crystal & method & remark & result \\
\hline
MgO2H2(0001)/Si(100) stack & r2SCAN+rVV10 with HSE06 band edges & - & VBM of MgO2H2 relative to Si -1.01 eV; CBM of MgO2H2 relative to Si 4.41 eV \\
NaScO2(10-14)/Ba2ZrS4(001) stack & r2SCAN+rVV10 with HSE06 band edges & - & VBM of NaScO2 relative to Ba2ZrS4 -1.18 eV; CBM of NaScO2 relative to Ba2ZrS4 3.25 eV \\
P-421m BaTe3(001) on Fd-3m Ge(100) & r2SCAN+rVV10 with HSE06 band edges & - & VBM of BaTe3 relative to Ge -1.14 eV; CBM of BaTe3 relative to Ge -0.425 eV \\
Ba2TiSi2O8(110)/CuGaS2(101) stack & r2SCAN+rVV10 with HSE06 band edges & - & VBM of Ba2TiSi2O8 relative to CuGaS2 -2.94 eV; CBM of Ba2TiSi2O8 relative to CuGaS2 0.743 eV \\
Cmc21 BaMgF4(010) on Fm-3m MgO(100) & r2SCAN+rVV10 with HSE06 band edges & - & VBM of BaMgF4 relative to MgO -4.11 eV; CBM of BaMgF4 relative to MgO -1.33 eV \\
F-43m GaAs(100) on F-43m BN(100) & r2SCAN+rVV10 with HSE06 band edges & - & VBM of GaAs relative to BN 2.89 eV; CBM of GaAs relative to BN -1.60 eV \\
Bi2Se3(0001)/BaMoO4(112) stack & r2SCAN+rVV10 with HSE06 band edges & - & VBM of Bi2Se3 relative to BaMoO4 2.19 eV; CBM of Bi2Se3 relative to BaMoO4 -3.11 eV \\
La3TaO7(110)/ε-GaSe(0001) stack & r2SCAN+rVV10 with HSE06 band edges & - & VBM of La3TaO7 relative to GaSe -0.336 eV; CBM of La3TaO7 relative to GaSe 2.81 eV \\
ZrMo2O8(001)/BaMgF4(010) stack & r2SCAN+rVV10 with HSE06 band edges & - & VBM of ZrMo2O8 relative to BaMgF4 1.56 eV; CBM of ZrMo2O8 relative to BaMgF4 -3.57 eV \\
BaMg2Bi2(0001)/trigonal SiO2(01-11) stack & r2SCAN+rVV10 with HSE06 band edges & - & VBM of BaMg2Bi2 relative to SiO2 5.30 eV; CBM of BaMg2Bi2 relative to SiO2 -2.00 eV \\
R3m InGaZnO4(11-20) on Pnnm InS(010) & r2SCAN+rVV10 with HSE06 band edges & - & VBM of InGaZnO4 relative to InS -2.34 eV; CBM of InGaZnO4 relative to InS -1.24 eV \\
F-43m ZnSe(100) on R-3m Ca2PI(10-14), fit 2 & r2SCAN+rVV10 with HSE06 band edges & - & VBM of ZnSe relative to Ca2PI -0.325 eV; CBM of ZnSe relative to Ca2PI -0.308 eV \\
zinc-blende BN(110)/cubic C(110) stack & r2SCAN+rVV10 with HSE06 band edges & - & VBM of BN relative to C -1.71 eV; CBM of BN relative to C -1.22 eV \\
BaO2H2(10-1)/Ca2Ge(001) stack & r2SCAN+rVV10 with HSE06 band edges & - & VBM of BaO2H2 relative to Ca2Ge -4.94 eV; CBM of BaO2H2 relative to Ca2Ge 0.845 eV \\
La2O2Se(0001)/hexagonal MoS2(0001) stack & r2SCAN+rVV10 with HSE06 band edges & - & VBM of La2O2Se relative to MoS2 0.612 eV; CBM of La2O2Se relative to MoS2 2.43 eV \\
F-43m ZnSe(110) on R-3m KHoS2(10-14) & r2SCAN+rVV10 with HSE06 band edges & 4f levels left out & VBM of ZnSe relative to KHoS2 0.470 eV; CBM of ZnSe relative to KHoS2 -0.368 eV \\